Calculated properties

Task: estimate the HSE06 on r2SCAN geometries result for a Ga atom (bonded to 4 O; 3.51 Å from the defect) at an O vacancy holding two H (charge +2; as one H on metal and a hydroxyl; the missing O was bonded to 1 In, 1 Ga and 1 Zn; nearest metals Zn at 1.9 Å, In at 2.1 Å, Ga at 2.7 Å, Zn at 3.4 Å and Zn at 3.4 Å) in low-density a-InGaZnO4 (ρ = 5.53 g/cm³) (remark: such values missed their lab check; a learned potential made the glass).
Answer: ⁷¹Ga quadrupolar coupling constant C_Q -29.9 MHz

Q: What does transition-state theory on HSE06-D3(BJ)//r2SCAN+rVV10 give for the reaction O-H* + Hf(OtBu)4 → O-Hf(OtBu)3* + tBuOH (Hf(OtBu)4 = tetrakis(tert-butoxo)hafnium) on OH-terminated amorphous Al2O3 (7.2 OH nm⁻²) (2.22 nm² cell, gas at 10 Pa) (remark: r2SCAN+rVV10 missed its lab check on sticking probabilities; an approximate top, which may be no true saddle; includes a surface proton's move; one patch of a glass that a learned potential made; other bonds change too; the slab has a lower form)?
A: The kB T² d ln k/dT for the reaction from the adsorbed state at 250 °C is 0.19 eV and the log10 of the first-order rate constant for reaction of the adsorbed species, in s⁻¹, at 250 °C is 10.4.

Q: What does DFT-HSE06 give for substitutional Nb on the Si site in β-silicon nitride (net spin 1 μB at charge -2 and 0 μB at charge -3) (remark: one charge is never the lowest (negative U); one vibration describes it poorly; such values missed their lab check)?
A: The Huang–Rhys factor S for relaxation in charge state -2 from the geometry of charge state -3 is 37, the effective harmonic phonon energy of the q = -2 potential energy curve in the -2/-3 configuration coordinate diagram is 50 meV, the Huang–Rhys factor S for relaxation in charge state -3 from the geometry of charge state -2 is 20, the effective harmonic phonon energy of the q = -3 potential energy curve in the -2/-3 configuration coordinate diagram is 41 meV and the luminescence band width at 0 K for capture of a hole by the defect with charge -3 is 0.45 eV.

Q: What does B2GP-PLYP-D3(BJ)//ωB97X-D3(BJ) give for dissociative ionization of gaseous PHCl into PH + Cl⁺ + 2 e⁻ by electron impact (remark: not checked against measurements)?
A: The thermochemical threshold at 0 K is 16.13 eV.

Task: estimate the r2SCAN+rVV10 result for the reaction aniline → C6H6N(CH3)* + H* (in which the surface's O-C bond parts, with what it took from the surface in brackets) on (101)-oriented α-cristobalite SiO2 capped with 4.9 OCH3 per nm² of surface (1.63 nm² cell) (remark: a product has no bond to the surface, and might desorb).
Answer: length of the H-O bond created by the reaction, measured in the product 0.98 Å and length of the N-C bond created by the reaction, measured in the product 1.46 Å

Q: What does r2SCAN with HSE06 band edges + a polaron self-interaction correction give for substitutional Be on the Al site in Al7InN8 in #8 (an ordered alloy, on the 4b site with 4 N neighbours at a mean 1.89 Å) (remark: the host's gap may be too narrow; this method missed its lab check)?
A: The acceptor level (0/−1) above Ev is 1.27 eV and the acceptor level (0/−1) below Ec is 3.26 eV.

Task: estimate the r2SCAN ΔSCF on r2SCAN+rVV10 geometries result for a C atom (bonded to O and Ru; one of 2 alike) of intact adsorbed tricarbonyl(1,3-cyclohexadiene)ruthenium on bare (100) face of TiN (coverage 0.86 per nm²) (remark: not checked against measurements).
Answer: core-level C 1s binding-energy shift (relative to C bonded to O and Ru in gaseous Ru(chd)(CO)3, after adding the adsorbate-free surface's work function) -4.03 eV, initial-state part of the C 1s shift (relative to C bonded to O and Ru in gaseous Ru(chd)(CO)3, after adding the adsorbate-free surface's work function) -0.67 eV and final-state (screening) part of the C 1s shift (relative to C bonded to O and Ru in gaseous Ru(chd)(CO)3, after adding the adsorbate-free surface's work function) -3.36 eV

Task: estimate the r2SCAN+rVV10//rev-vdW-DF2 result for CH3CH(C)NC(CH3)NCH(CH)CH3 adsorbed on Co(0001) (remark: the same calculation in rev-vdW-DF2 missed its lab check; its magnetic state may differ from rev-vdW-DF2's).
Answer: formation energy w.r.t. CH4(g) + NH3(g) + H2(g) 8.98 eV

Q: What does r2SCAN with HSE06 band edges give for Na at an interstitial site in Al3N4Y in #8 (an ordered alloy, with the pure elements as reservoirs) (remark: a lower state may be missing; not checked against measurements)?
A: The formation energy with the Fermi level at midgap is 0.84 eV and the preferred defect charge q with the electron chemical potential at mid-gap is 1 e.

Q: What does LC-ωPBE-D3(BJ)/SMD//B3LYP-D4 give for the aqueous oxidation of the Si-Ge bond of SiH2(OH)-Ge(SiH3)3 (a cluster model of SiGe) by peracetic acid (3 further explicit waters, etchant at 1 mol/L, multistep oxidation) (remark: this method missed its lab check; ωB97M-V's barriers for Ge and SiGe are far above those from measured etch rates)?
A: The Δ‡G at 25 °C (greatest increase from the reactants or any preceding local minimum) is 91.8 kJ mol⁻¹ and the per-bond log10 TST rate (rate in s⁻¹) for 1 M etchant at T = 25 °C is -3.3.

Task: estimate the r2SCAN ΔSCF on r2SCAN+rVV10 geometries result for a Zr atom (in Cl3Zr; bonded to 3 Cl, and to 2 O of the surface) of the adsorbed product of the step O-H* + ZrCl4 → O-ZrCl3* + HCl on (0001)-oriented wurtzite-phase ZnO, surface-hydroxylated to 5.6 bridging OH groups/nm² (coverage 0.92 per nm²) (remark: not checked against measurements; the slab has an unscreened polarization field; the product may have lower forms; less sure, as electrons probably drifted into a level that the hole pulls down; less sure for a transition metal in a compound).
Answer: Zr 3d5/2 core-level shift with respect to Zr bound to 4 Cl atoms in gaseous ZrCl4 -4.60 eV and final-state component ΔE_final of the Zr 3d5/2 shift from Zr bonded to 4 Cl in ZrCl4 gas -1.03 eV

Task: estimate the CCSD(T)//ωB97X-D3(BJ) result for the gas-phase DI process e⁻ + CH2SiH3 → 2e⁻ + SiH3⁺ + CH2 (parent molecule: silylmethyl radical) (remark: not checked against measurements).
Answer: thermochemical threshold at 0 K 12.23 eV

Q: What does PBE0-D3(BJ)//ωB97X-D3(BJ) give for the dissociation of an isolated SO2(OH) molecule into SO(OH) and O⁻ upon capture of a free electron (remark: not checked against measurements)?
A: The thermochemical threshold at 0 K is 2.43 eV.

Q: What does PBEsol on HSE06 geometries give for the model's only In atom bonded to two As, two O and one H in the InAs in a stack of Al2O3 on InAs(001) (In-term.) (remark: atoms' shifts narrowly missed their lab check; one small model of the interface)?
A: The initial-state In 3d binding-energy shift (relative to the mean line inside the InAs) is -0.55 eV.

Task: estimate the r2SCAN+rVV10 result for the reaction HfCl4 → HfCl3* + Cl* at a full inhibitor layer of 1,2-ethanedithiol (bound by ethanedithiol → C2H4* + 2 S* + H2; 2.0 per nm²) on bare tungsten(110) (1.48 nm² cell) (remark: an unconfirmed saddle; the inhibitors move aside, over an unknown barrier).
Answer: transition-state Bader charge of the reacting W atom 0.20 e, transition-state Bader charge of the reacting Hf atom 2.32 e and transition-state Bader charge of the reacting Cl atom -0.65 e

Q: What does r2SCAN on r2SCAN+rVV10 geometries give for a surface Ru atom (bonded to H, O and 9 Ru, and to C of the adsorbate; 1.0 Å below the adsorbate-free surface's top heavy atom) beside the adsorbed product of the step Pt(MeCp)Me3 → C9H15Pt* + H* (Pt(MeCp)Me3 dissociates at a C-H bond of the ring's methyl) on Ru(0001), with a quarter layer of O in hcp hollows (2×2) (coverage 0.99 per nm²) (remark: the product may have lower forms)?
A: The ground-state Bader charge of Ru is 0.35 e and the Bader charge of Ru with the core hole (hole charge included) is 0.02 e.